crystal & case & method & remark & result \\
\hline
non-crystalline SiO$_{2}$ with 4.1 surface OH groups per square nanometer & reaction MeSO3H → O3SMe* + H* (by O-H scission, opening one of the surface's Si-O bonds; MeSO3H = methanesulfonic acid), 1.45 nm² supercell & r2SCAN+rVV10 & one patch of a glass that a learned potential made; the slab has a lower form & H-O distance at the transition state (a bond that the reaction forms) 1.07 Å; O-Si distance at the transition state (a bond that the reaction forms) 2.00 Å; O-H distance at the transition state (a bond that the reaction breaks) 1.42 Å; O-Si distance at the transition state (a bond that the reaction breaks) 1.83 Å; lower bound on the transition state's imaginary frequency 64 cm-1 \\
amorphous HfO$_{2}$ with 6.7 OH nm⁻² after the reaction O-H* + MoO$_{2}$Cl$_{2}$ → O-MoO$_{2}$Cl* + HCl & reaction MoO2Cl* + H2 → MoHOCl(OH)*, 1.19 nm² supercell & r2SCAN+rVV10 & one patch of a glass that a learned potential made & H-O distance at the transition state (a bond that the reaction forms) 1.23 Å; Mo-H distance at the transition state (a bond that the reaction forms) 1.90 Å; H-H distance at the transition state (a bond that the reaction breaks) 1.12 Å; lower bound on the transition state's imaginary frequency 1465 cm-1 \\
amorphous TiO2 with 4.1 OH per nm² & reaction C6H11O* + H2O → C6H12O + OH* at a full inhibitor layer of 3-hexyne (bound by hexyne + H* → C6H11*; 2.7 per nm²), 1.46 nm² cell & r2SCAN+rVV10 & one patch of a glass that a learned potential made & H-O distance at the transition state (a bond that the reaction forms) 1.16 Å; O-Ti distance at the transition state (a bond that the reaction forms) 2.03 Å; O-H distance at the transition state (a bond that the reaction breaks) 1.25 Å; O-Ti distance at the transition state (a bond that the reaction breaks) 2.10 Å; lower bound on the transition state's imaginary frequency 768 cm-1; zero-point correction to the transition-state energy (relative to the separated reactants) 0.01 eV \\